Mg$_{3}$CuCl$_{8}$ [No. 10], sheet, 1L nanosheet | PBE+D3(BJ) | magnetic moment 0.1 μB/atom
Ru$_{2}$Co$_{4}$PtGe$_{2}$Si$_{2}$ [No. 156] | optB86b-vdW | magnetic moment 0.0 μB/atom
ordered FePS$_{1.5}$Se$_{1.5}$ [No. 8] | rVV10 | magnetic moment 0.7 μB/atom
CoAg [No. 187], (11$\bar{2}$0) face, 5.4-Å-thick slab | DFT (PBE) | magnetic moment 0.9 μB/atom